First-principles data

With hybrid DFT (HSE06), we obtain for orthorhombic BaLaCuS2Te (Cmcm, orthorhombic) a calculated Eg^dir of 1.655 eV.